crystal & space group & system & method & remark & result \\
\hline
CaCu$_2$GeS$_4$ & I222 & - & TASK & doubtful & directionally averaged hole effective mass (harmonic mean) 0.979 m_0 \\
YHfSbO$_6$ & P312 & - & r2SCAN & - & calculated smallest valence-to-conduction band gap at the same k-point 4.131 eV \\
LaCoPoO$_6$ & P312 & ε$_{biax}$ = +3% in the (0001) plane & PBEsol & doubtful & static k value 21.5 \\
Au$_2$Cu$_2$TiS$_4$ & I$\bar{4}$2m & - & r2SCAN & - & directionally averaged hole effective mass (harmonic mean) 0.991 m_0 \\
Zn2SSe & Pmc21 & - & PET-OMat-S+D3(BJ) (machine-learned potential) & - & direction-averaged lattice contribution to the thermal conductivity at 300 K 14.79 W m⁻¹ K⁻¹; average κ$_L$ at 300 K (isotopically pure) 15.41 W m⁻¹ K⁻¹ \\
diamond cubic tin & - & ε$_{biax}$ = -1% in the (110) plane & HSE06 & - & electronic density of states near the Fermi level (within about 0.2 eV) 0.010 states/eV per atom; ΔE vs. the undeformed cell 2.078 meV/atom; average in-plane normal stress (+ tensile, − compressive) -0.964 GPa \\
Zr$_3$S$_2$ & I4/mmm & - & LDA & - & electronic density of states near the Fermi level (within about 0.4 eV) 0.581 states/eV per atom \\
InGa2As3 & I-4m2 & - & GW (G0W0 from HSE06) & - & calculated smallest valence-to-conduction band gap at the same k-point 1.144 eV \\